Calculated properties

AsS$_2$ in C2/m, No. 12 by r2SCAN+D3(BJ) -> mean distance from the As site to its 5 nearest neighbours 2.530 Å